pristine W(110), surface W atom (bonded to 10 W, and to Cl of the adsorbate; level with the adsorbate-free surface's top heavy atom; one of 2 alike) beside intact adsorbed ZrCl4, at a coverage of 0.88/nm² | r²SCAN ΔSCF on r²SCAN+rVV10 geometries (remark: its lab check passed, but had no case like this; partly dissociated, with a bond stretched by over 18%) | W 4f7/2 core-level binding energy relative to EF (calibrated against one experimental peak) 31.20 eV | W 4f7/2 CLS relative to the substrate component -0.19 eV | initial-state contribution to the W 4f7/2 core-level shift relative to the substrate peak -0.04 eV | final-state (screening) contribution to the W 4f7/2 binding energy shift from the substrate line -0.15 eV